## NiFr2H4 (space group I4/mmm)
PET-MAD-S 1.6 (machine-learned potential) results
volume: 25 Å³/atom

## Ni2Pt2Co3Mn (space group P-4m2)
PBEsol+DMFT results
largest lasting moment of a d shell in the paramagnet: 3.667 μB
largest instantaneous moment of a d shell: 3.814 μB

## GaSc3 (space group I4/mmm)
rMS-RPBEl results
density of states within about 0.2 eV of the Fermi level: 0.861 states/eV per atom
mean Fermi velocity: 1.933 10⁵ m/s
energy relative to the P63/mmc structure: 41.85 meV/atom

## Ni2ZnLu2 (space group Immm), -1.5% [100] uniaxial strain
r2SCAN meta-GGA results
longest distance from Lu to its first shell of neighbours: 3.422 Å
mean transverse strain: 0.571 %